First-principles data

With r2SCAN+rVV10, we obtain for titanium diffusing through bulk ruthenium (remark: the same calculation in r2SCAN missed its lab check) a migration energy of the Ti–vacancy pair on Ru sites of 2.35 eV.